Calculated properties

Within rev-vdW-DF2//r2SCAN+rVV10, the reaction Ga-O-H* + ZnEt2 → Ga-O-ZnEt* + C2H6 (next cycle's ligand exchange; following O-H* + GaMe3 → O-GaMe2* + CH4 and then O-GaMe2* + H2O → O-GaMe(OH)* + CH4 and then O-GaMe(OH)* + H2O → O-Ga(OH)2* + CH4; the grafted Ga is bonded to one O and one OH of the surface) on α-cristobalite SiO2(101) surface with 4.9 single silanol groups/nm² (1.63 nm² supercell) (remark: r2SCAN+rVV10 missed its lab check on barriers; the starting surface has a lower form) is found to have an activation barrier (from the adsorbed state) of 0.84 eV, a transition-state energy (relative to the separated reactants) of 0.26 eV, a reverse barrier (from the adsorbed products) of 1.77 eV and an overall barrier (largest rise from any state to a later one, desorption included) of 0.84 eV.